{"compound": "Mn3FeO7(OH)", "space_group": "Pm, monoclinic", "method": "DFT (r2SCAN)", "energy of formation [eV/atom]": -1.81}
{"compound": "LiAuBr4", "space_group": "C2/c", "method": "HSE06+D3", "energy of formation [eV/atom]": -0.67}